{"compound": "AlCu intermetallic", "space_group": "P4/mmm", "method": "GGA-PBE", "DOS within ~0.4 eV of E_F [states/eV per atom]": 0.321}
{"compound": "LiMgPt4 intermetallic", "space_group": "P-6", "method": "GGA-PBE", "DOS within ~0.4 eV of E_F [states/eV per atom]": 0.536}
{"compound": "infinite-layer CaCuO2", "system": "Bi atom occupying a Cu lattice site (Bi_Cu), 1 in 8", "method": "r2SCAN+SOC", "DOS within ~0.4 eV of E_F [states/eV per atom]": 0.159}
{"compound": "CaCoAuAl9", "space_group": "P-6m2", "system": "neutral Co interstitial, 24-atom cell", "method": "rSCAN", "DOS within ~0.4 eV of E_F [states/eV per atom]": 0.298}
{"compound": "ruthenium nickel silicide (RuNiSi4)", "space_group": "C2/m", "method": "GGA-PBE", "DOS within ~0.4 eV of E_F [states/eV per atom]": 0.274}
{"compound": "Mg5Au intermetallic", "space_group": "R32", "system": "Cu atom occupying an Au lattice site (Cu_Au), 1 in 4", "method": "r²SCAN", "remark": "doubtful", "DOS within ~0.4 eV of E_F [states/eV per atom]": 0.316}
{"compound": "Hf5Co4Ni", "space_group": "P4/mmm", "system": "Sc substituting for Hf (site 3 of 3), 10% Sc", "method": "MS2", "DOS within ~0.4 eV of E_F [states/eV per atom]": 0.607, "spin polarization P close to the Fermi level [%]": 35.64}
{"compound": "platinum palladium nickel silicide (PtPd2NiSi4)", "space_group": "Pm", "system": "neutral Pd monovacancy (V_Pd) (next to 2 Pd, 2 Pt and 6 Si), 32-atom cell", "method": "r²SCAN", "DOS within ~0.4 eV of E_F [states/eV per atom]": 0.271}
{"compound": "MoSn3S8", "space_group": "R-3m", "method": "PW91", "DOS within ~0.4 eV of E_F [states/eV per atom]": 0.484}
{"compound": "SnSi2Ge3", "space_group": "P3m1", "system": "Al atom occupying a Sn lattice site (Al_Sn), 1 in 4", "method": "GGA-PBE", "DOS within ~0.4 eV of E_F [states/eV per atom]": 0.096}
{"compound": "9R Li", "space_group": "R-3m", "method": "rSCAN", "DOS within ~0.4 eV of E_F [states/eV per atom]": 0.432}
{"compound": "C15 CaPt2", "space_group": "Fd-3m", "system": "Cu substituting for Pt, 1 in 16", "method": "r²SCAN", "DOS within ~0.4 eV of E_F [states/eV per atom]": 0.553}